{"formula": "AlAs", "sg": "F4̄3m", "case": "uniaxial deformation normal to the (100) planes, Poisson effect suppressed", "xc": "DFT-PBEsol", "true tensile stress at 36% strain [GPa]": 22.1, "true tensile stress at 39% strain [GPa]": 22.0, "true tensile stress at 42% strain [GPa]": 21.7, "true tensile stress at 45% strain [GPa]": 21.1}